Simulation summary

At the r2SCAN with semicore states level, a Zn atom (bonded to 4 O at 1.95 to 2.08 Å) in a-InGaZnO₄ (low density, 5.24 g/cc) (no defects, quench #7) (remark: such values missed their lab check; a learned potential made the glass) shows a ⁶⁷Zn quadrupolar coupling constant C_Q of 15.6 MHz.